Calculations on H_i near the a-Al₂O₃/a-InGa₃Zn₂O₈ interface (5.7 Å from interface 2 in a-Al₂O₃, bonded to 1 O for q = +1 and to 2 Al for q = -1) with HISS (remark: one site in one model; a metastable level in HSE06; its depth differs with its charge; the same calculation in HSE06 missed its lab check) yield a transition level above valence band of amorphous InGa3Zn2O8 (0/-1) of 2.80 eV.
With HSE06, we obtain for H_i near the a-HfO₂/a-InGa₃Zn₂O₈ interface (site in a-InGa₃Zn₂O₈ at 0.9 Å from interface no. 1, coordinated by 1 O in the +1 state and by 1 O in the -1 state) (remark: one site in one model; one charge is only metastable; includes a wider rearrangement of the stack; the H stays a proton, with its electrons on the stack's own atoms; this method missed its lab check) a transition level above valence band of amorphous InGa3Zn2O8 (+1/0) of 5.13 eV, a transition level below conduction band of amorphous InGa3Zn2O8 (+1/0) of -2.27 eV, a transition level above valence band of amorphous HfO2 (+1/0) of 4.59 eV, a transition level below conduction band of amorphous HfO2 (+1/0) of 0.96 eV, a transition level above valence band of amorphous InGa3Zn2O8 (+1/-1) of 3.96 eV and a transition level below conduction band of amorphous InGa3Zn2O8 (+1/-1) of -1.10 eV.